Simulation summary

Calculations on the ZrCoSi3(100) surface (Cmmm) (t_film = 3.8 Å) with DFT (r2SCAN) yield a work function of 4.43 eV.
Calculations on the Nb5In2(100) surface (C2/m) (t_film = 14.9 Å) with r2SCAN+SOC yield a work function of 3.70 eV.
With DFT (PBEsol), we obtain for the V2Al3(100) surface (P4/m) (t_film = 9.0 Å) a work function of 3.98 eV.
Calculations on a (010) film of InSn5 (about 14 Å thick ({110} on the underlying tetragonal axes), with Si for the outermost Sn) with DFT (r2SCAN) yield a work function of 4.91 eV.